Calculated properties

Task: estimate the r2SCAN+U result for orthorhombic MnGeO<sub>4</sub> (No. 65).
Answer: O a-axis RMS displacement at 298 K 0.068 angstrom, root mean square displacement (RMSD) of O along the crystallographic b axis at 298 K 0.066 angstrom and root mean square atomic displacement (O, ∥ c, 298 K) 0.055 angstrom